Simulation summary

We ran r2SCAN+U, at the ground state's structure on BaMg2Ga2N4 (barium magnesium gallium nitride) [No. 83] and found that its estimated energy separation from the Ce³⁺ 5d state to the conduction band minimum is 0.28 eV. We ran r²SCAN on a (130) slab of La3Ni2Cu9 intermetallic [No. 71] (no spin) and found that its γ_surf is 1.2 J m⁻².